Calculated properties

crystal & symmetry & system & functional & remark & result \\
\hline
gas-phase dissociation AsCl2(OtBu) → AsCl(OtBu) + Cl & - & - & B2GP-PLYP-D3(BJ)//ωB97X-D3(BJ) & not checked against measurements & bond dissociation energy at 0 K 3.27 eV \\
orthorhombic ScPdSi & Pnma & after r2SCAN structural relaxation, unit cell with b < a < c & r²SCAN + Boltzmann transport with a constant relaxation time & this method missed its lab check on Hall coefficients for a constant mean free path; so anisotropic that a polycrystal's value can lie far from the mean & ordinary weak-field Hall coefficient at 295 K (negative if electron-like) (field along a) 5.15 ×10⁻¹⁰ m³/C; ordinary weak-field Hall coefficient at 295 K (negative if electron-like) (field along b) 2.94 ×10⁻¹⁰ m³/C; ordinary weak-field Hall coefficient at 295 K (negative if electron-like) (field along c) 4.63 ×10⁻¹⁰ m³/C; ordinary weak-field Hall coefficient at 295 K (negative if electron-like) (averaged over directions) 4.24 ×10⁻¹⁰ m³/C \\
amorphous SiO2 & - & one H2O molecule, at one cell's bottleneck, in a ring of 8 Si and 8 O atoms, centred 2.16 Å from the nearest atom of the undisturbed glass, closest contact H to O 2.00 Å, at the transition state & r²SCAN+rVV10 & a learned potential made the glass & harmonic wavenumber of the guest with the glass held still (7th highest mode) 270 cm-1; harmonic wavenumber of the guest with the glass held still (8th highest mode) 190 cm-1 \\
a-Ga2O3 & - & O atom (neighbours Ga at 1.85 Å (which has 4 O), Ga at 1.85 Å (4 O), Ga at 2.02 Å (5 O)), quenched, defect-free, sample ID 2, 1 eV broadening applied, energy calibrant: measured ZnO peak & r²SCAN with a full core hole & such values missed their lab check; a learned potential made the glass & onset of the O K-edge absorption (where the cross-section reaches 0.25 Mb) 532.74 eV; centroid of the O K-edge absorption (over 528 to 548 eV) 538.88 eV; peak energy of the O K-edge absorption (1st of 2 peaks) 534.2 eV; peak energy of the O K-edge absorption (2nd of 2 peaks) 541.8 eV \\
Cu2O(100) with 5.6 bridging OH per nm² (a model of copper's native oxide) & - & reaction O-[C3H9Si]* + HfCl4 → O-HfCl3* + [C3H9Si]Cl at a full inhibitor layer of (dimethylamino)trimethylsilane (bound by SiMe3(NMe2) + H* → SiC3H9* + C2H7N; 2.8 per nm²), 1.43 nm² cell & r²SCAN+rVV10 & - & Bader charge of the reacting O atom at the transition state -1.27 e; Bader charge of the reacting Si atom at the transition state 2.90 e; Bader charge of the reacting Hf atom at the transition state 2.48 e; Bader charge of the reacting Cl atom at the transition state -0.73 e \\
Ir(111), with a quarter layer of O in fcc hollows (2×2) & - & Si atom (bonded to H and 3 C) of intact adsorbed SiHMe3, coverage 0.98 per nm² & r²SCAN ΔSCF on r²SCAN+rVV10 geometries & its lab check passed, but had no case like this; at best metastable, as a reacted form is lower & core-level Si 2p3/2 binding energy (from the Fermi level, calibrated to one measured line) 100.06 eV \\
a-InGaZnO4 & - & O atom (bonded to 2 In, 1 Ga and 1 Zn; to 3 In and 1 Ga without the defect; 2.97 Å from the defect) at an O vacancy holding one H (charge +1; as H on metal; the missing O was bonded to 1 In, 2 Ga and 1 Zn; nearest metals Zn at 2.0 Å, Ga at 2.2 Å, In at 2.3 Å, Zn at 3.3 Å and Ga at 3.4 Å) & DFT-r2SCAN & such values missed their lab check; a learned potential made the glass; includes a lasting rearrangement of the glass & quadrupole coupling C_Q of ¹⁷O -4.09 MHz; field-gradient asymmetry η 0.50 \\
Mn(C5H5)(CO)3 in solid form & - & molecular crystal, SG P21/c, 4 f.u./primitive cell & r²SCAN-D4//rev-vdW-DF2 & the same calculation in rev-vdW-DF2 missed its lab check on differences between like compounds & static sublimation energy (no vibrations) 79.4 kJ/mol; sublimation enthalpy at 298 K 72.9 kJ/mol; D4 dispersion part of the static sublimation energy 41.9 kJ/mol \\
bare Ru(0001) surface & - & HfCl4 adsorbed on a full inhibitor layer of iodoethane (bound by EtI → C2H4* + I* + ½ H2; 2.5 per nm²), less one molecule per cell,, in-plane cell area 1.57 nm² & transition-state theory on r²SCAN+rVV10 & not checked against measurements; with estimated vibrations & Arrhenius activation energy of molecular desorption (250 °C) 2.73 eV; log10 of the prefactor of molecular desorption in s⁻¹ (250 °C) 17.6; log10 of the rate constant of molecular desorption in s⁻¹ (150 °C) -15.0; log10 of the rate constant of molecular desorption in s⁻¹ (250 °C) -8.7; log10 of the rate constant of molecular desorption in s⁻¹ (350 °C) -4.5 \\
amorphous In-Ga-Zn oxide (In:Ga:Zn = 1:1:2) & - & Ga atom (bonded to 4 O at 1.82 to 1.87 Å) (the higher in coupling of 2 such), defect-free, quenched sample 6 & r²SCAN with semicore states & such values missed their lab check; a learned potential made the glass; the sign means little, as η is near 1 & quadrupole coupling C_Q of ⁷¹Ga 15.6 MHz \\
the reaction N(CH3)2* → CH3NCH2* + H* on Si-terminated CoSi2(111) & - & - & RPBE//rev-vdW-DF2 & not checked against measurements & reaction energy (each species adsorbed separately) 0.37 eV \\
amorphous mixed oxide of indium, gallium and zinc in the atomic proportions 2:1:1 & - & O atom (bonded to 3 In and 1 Zn; 2.74 Å from the defect) at an O vacancy holding two H (charge +2; as one H on metal and a hydroxyl; the missing O was bonded to 4 In; nearest metals In at 2.0 Å, In at 2.3 Å, In at 2.4 Å, In at 2.7 Å and In at 3.6 Å) & DFT-r2SCAN & such values missed their lab check; a learned potential made the glass & quadrupole coupling C_Q of ¹⁷O 2.91 MHz; field-gradient asymmetry η 0.67 \\